When a tin atom occupying an arsenic lattice site (SnAs) in PtRb<sub>4</sub>As<sub>2</sub> (space group R-3m, no. 166) (site fraction 1/8) is calculated with PET-OMat-S (machine-learned potential), the substitution energy is 1.0 eV.
We ran MACE-MPA-0 (machine-learned potential) on Ga<sub>5</sub>PtRh<sub>4</sub> (space group P4/mmm, no. 123) and found that its shear modulus (Hill average) is 32.81 GPa, its Young's modulus (Hill average) is 92.89 GPa, its elastic constant C11 is 221.2 GPa, its elastic constant C12 is 153.8 GPa, its elastic constant C13 is 176.4 GPa and its elastic constant C33 is 195.8 GPa.
When Ir substituting for Au in Au (space group Fm-3m) (1 in 27) is calculated with DFT (PBEsol) (remark: doubtful), the substitution energy is 1.2 eV.
We ran r2SCAN+SOC on a hafnium atom occupying a niobium lattice site (HfNb) (next to 4 Mo and 4 Rh) in RhMo<sub>3</sub>Nb<sub>4</sub> (space group Pmmm, no. 47) (site fraction 1/16) and found that its density of states within about 0.4 eV of the Fermi level is 0.619 states/eV per atom.
We ran BEEF-vdW on Pt substituting for Ir (4-fold site) in Mg2TiIr5B2 (space group P4/mbm) (1 in 20) (remark: doubtful: it includes the strain energy of another functional's geometry) and found that its substitution energy is 0.2 eV.
When the (100) surface of Fe4CoPt3 (space group I4/mmm) (3.8 Å film) is calculated with hybrid DFT (HSE06) (remark: doubtful: the cells may be in different spin or electronic states, so their differences needn't come from the stated change), the work function is 4.6 eV.
When Al<sub>6</sub>CuNi<sub>2</sub>Rh<sub>3</sub> (space group C2/m, no. 12) is calculated with DFT (r2SCAN), the lattice constant a is 8.324 Å, the lattice constant b is 5.917 Å, the lattice constant c is 6.616 Å, the density is 7.053 g/cm³, the mean distance to the nearest neighbour is 2.534 Å and the β of the conventional cell is 109.7 °.
When the (100) surface of Ru2NiCuAl4 (space group I4mm) (4.0 Å film) is calculated with DFT (PBEsol), the work function is 4.8 eV.
We ran DFT (PBEsol) on a cadmium atom occupying an indium lattice site (CdIn) (site 2 of 2) in In<sub>3</sub>PtMg<sub>12</sub> (space group P4/mmm, no. 123) (site fraction 1/6) and found that its substitution energy is 0.1 eV.
We ran DFT (r2SCAN) on a (110)-oriented Ni<sub>2</sub>Pt<sub>3</sub>Co<sub>2</sub>Fe surface (space group P4mm, no. 99) (d<sub>slab</sub> = 9.4 Å) and found that its density of states within about 0.2 eV of the Fermi level is 0.773 states/eV per atom, its spin polarisation near the Fermi level is -61.48 % and its largest spin moment on one atom is 3.276 μB.
We ran DFT (r2SCAN) on a neutral tin vacancy (VSn) in SnSr<sub>2</sub>O<sub>4</sub> (space group Pbam, no. 55) (calculated in a cell of 28 atoms) (remark: doubtful) and found that its net spin moment of the cell is 0.000 μB.
When a (11-20)-oriented RuNb<sub>2</sub> surface (space group P-3m1, no. 164) (d<sub>slab</sub> = 9.0 Å) is calculated with DFT (r2SCAN), the density of states within about 0.2 eV of the Fermi level is 0.810 states/eV per atom.
When the neutral carbon interstitial (C<sub>i</sub>) in Pt<sub>2</sub>Ca<sub>3</sub>Ge<sub>3</sub> (space group P2<sub>1</sub>/m, no. 11) (pure-element reservoirs, 32-atom supercell) is calculated with mBEEF (remark: doubtful: it includes the strain energy of another functional's geometry), the formation energy is 2.8 eV.
We ran HISS on a (110)-oriented Ni<sub>4</sub>Pt<sub>4</sub>CoFe surface (space group P4mm, no. 99) (d<sub>slab</sub> = 5.6 Å) and found that its calculated band gap is 0.0 eV.
When a neutral titanium vacancy (VTi) in Ir<sub>6</sub>CrTi (space group P4/mmm, no. 123) (calculated in a cell of 32 atoms) is calculated with DFT (r2SCAN), the mean outward shift of the defect site's first shell of neighbours is -0.028 Å and the largest shift of a host atom is 0.044 Å.
When V<sub>3</sub>Ti<sub>2</sub>ZrC<sub>6</sub> (space group C2/m, no. 12) is calculated with BEEF-vdW, the density of states within about 0.4 eV of the Fermi level is 0.421 states/eV per atom.